DFT results

optPBE-vdW run on tantalum niobium telluride Ta2Nb3Te4 (space group Cm) (remark: doubtful: it includes the strain energy of another functional's geometry) finished: formation energy = -0.19 eV/atom
DFT-PBEsol run on Li2BrI (space group P4/mmm) finished: formation energy = -1.51 eV/atom